Calculated properties

Crystal & Symmetry & System & Method & Remark & Formation energy at the VBM for charge state +1 [eV] & Formation energy at the VBM for charge state -1 [eV] \\
\hline
SrCa3Hf4O12 & Pm & La on Sr's site, in the growth that favours it most & r2SCAN with HSE06 band edges & further charges may be stable & -4.87 & 6.90 \\